Computed values

CsPbBrCl2 in P4/mmm, +0.75% uniaxial strain along [001] by r2SCAN → harmonic average of the effective mass of holes over crystal directions 0.190 mₑ
Sr2MgGe2O7 in P-421m, +1% uniaxial strain along [001], other dimensions held by r2SCAN (remark: doubtful) → harmonic average of the effective mass of holes over crystal directions 6.295 mₑ
Ga2Al3N5 in I-4m2, #119, pressurized to 6 GPa by PBE (remark: doubtful) → harmonic average of the effective mass of holes over crystal directions 0.646 mₑ
Sn3SiO8 in R-3, #148, +1% [11-20] uniaxial strain by PBE (remark: doubtful) → harmonic average of the effective mass of holes over crystal directions 2.260 mₑ
KYHf2O6 in Amm2, #38, lattice fixed to that of KLaHf2O6 by PBEsol → harmonic average of the effective mass of holes over crystal directions 1.559 mₑ
SnSiC2 in P3m1, #156, biaxial ε_∥ = +1.2%, (0001) plane by RPBE → harmonic average of the effective mass of holes over crystal directions 0.441 mₑ
Bi3AlO6 in R3, #146 by PBE (remark: doubtful) → harmonic average of the effective mass of holes over crystal directions 1.796 mₑ
TiNbNO3 in P21, #4, lattice fixed to that of ZrNbNO3 by PBEsol (remark: doubtful) → harmonic average of the effective mass of holes over crystal directions 1.270 mₑ
Sc5InN6 in Cmmm, #65, biaxial ε_∥ = +2%, (100) plane by PBE → harmonic average of the effective mass of holes over crystal directions 0.350 mₑ, elastic strain energy 10.20 meV/atom, average in-plane normal stress (+ tensile, − compressive) 6.783 GPa
Ca2Mg4AsBi3 in P3m1 by r2SCAN → harmonic average of the effective mass of holes over crystal directions 0.191 mₑ
Ga3AlN4 in P3m1, #156, +1% biaxial strain in (0001), no Poisson relaxation by GLLB-SC → harmonic average of the effective mass of holes over crystal directions 0.526 mₑ
anatase (titanium(IV) oxide), biaxial ε_∥ = -1.6%, (100) plane by r2SCAN → harmonic average of the effective mass of holes over crystal directions 1.441 mₑ, elastic strain energy 6.545 meV/atom, average in-plane normal stress (+ tensile, − compressive) -5.637 GPa [experimental value: unstrained TiO2 (anatase, I41/amd): hole mass = 0.8 m_e]
MoSSe in P-6m2, #187, -1.5% [11-20] uniaxial strain, lateral dimensions fixed by optB88-vdW → harmonic average of the effective mass of holes over crystal directions 0.824 mₑ
tetragonal zirconium oxide sulfide, +1.5% biaxial strain in (001), no Poisson relaxation by PBE → harmonic average of the effective mass of holes over crystal directions 0.483 mₑ, elastic strain energy 7.112 meV/atom, average in-plane normal stress (+ tensile, − compressive) 5.548 GPa
ScInN2 in P4/mmm, #123, +0.5% [110] uniaxial strain by r2SCAN (remark: doubtful) → harmonic average of the effective mass of holes over crystal directions 0.599 mₑ
cubic tripotassium antimonide, pressurized to 2 GPa by PBE (remark: doubtful) → harmonic average of the effective mass of holes over crystal directions 0.524 mₑ